Simulation summary

- Rb2NiBr5 [I4mm], (100) surface, 18.6 Å film: HSE06 CBM depth below vacuum 5.94 eV
- La<sub>2</sub>Sn<sub>5</sub> [P2/m], neutral lanthanum vacancy defect (10-fold site), 28 atoms per supercell: HISS DOS within ~0.4 eV of E<sub>F</sub> 0.434 states/eV per atom
- AsNbO<sub>4</sub> [Pc], neutral oxygen vacancy defect (site 2 of 4), 24 atoms per supercell, pure elements as reference: LDA (remark: doubtful: it includes the strain energy of another functional's geometry) defect formation enthalpy ΔH<sub>f</sub> 4.96 eV
- titanium digermanide [P6<sub>2</sub>22]: PBEsol+DMFT largest local d moment surviving at long times in the paramagnet 0.110 μB, largest instantaneous d-electron local moment 1.639 μB, quasiparticle mass enhancement 1.121
- KLaO<sub>2</sub> [P6<sub>3</sub>/mmc]: DSH calculated largest eigenvalue gap in the neighborhood of the Fermi level 6.785 eV, calculated HOMO-LUMO gap 6.785 eV
- YZnPS, neutral zinc vacancy defect in a sheet, 32 atoms per supercell: r2SCAN thickness between the outermost atoms 9.437 Å, mean radial displacement of the defect's first coordination shell (positive outward) -0.027 Å, maximum host-atom displacement 0.134 Å
- Ti<sub>2</sub>GaC MAX phase [P6<sub>3</sub>/mmc], magnesium-on-titanium substitution, 1 of 16 replaced: PET-MAD-S 1.6 (machine-learned potential) substitutional energy 2.05 eV
- ScHfSn [P4/nmm], (100) surface, 12.5 Å film: HISS work function φ 3.91 eV